DFT results

## DyCrO4 in I41/amd
r2SCAN+U results
bulk elastic modulus: 144 GPa

## HoMoC2 in Pnma
DFT (r2SCAN) results
bulk elastic modulus: 211 GPa

## Sr3InO in Pm-3m
r2SCAN+rVV10 results
bulk elastic modulus: 44 GPa

## barium tetratitanate in Pmmn
r2SCAN+rVV10 results
bulk elastic modulus: 158 GPa

## Mg$_3$Rh$_2$Cu intermetallic in Cmmm
r2SCAN+rVV10 results
bulk elastic modulus: 114 GPa

## MnFeCo2 in P4/mmm
DFT (r2SCAN) results
bulk elastic modulus: 190 GPa

## yttrium cobalt oxide Y$_3$CoO$_6$ in Cmc2$_1$
DFT (r2SCAN) results
bulk elastic modulus: 142 GPa

## scandium aluminate in R$\bar{3}$
DFT (r2SCAN) results
bulk elastic modulus: 217 GPa
lab value: ScAlO3 (orthorhombic perovskite, Pnma): bulk modulus 218 GPa (298 K)

## TiTeSe in P2$_1$/m
r2SCAN+rVV10 results
bulk elastic modulus: 29 GPa

## V$_2$TcOs intermetallic in Fm$\bar{3}$m
DFT (r2SCAN) results
bulk elastic modulus: 284 GPa

## UPt3 in Pm-3m
DFT (r2SCAN) results
bulk elastic modulus: 200 GPa
lab value: UPt3 (hexagonal, P63/mmc): bulk modulus 208 GPa (adiabatic, approximate)

## Na$_3$Ba$_3$Au$_2$ intermetallic in P$\bar{6}$2m
DFT (r2SCAN) results
bulk elastic modulus: 18 GPa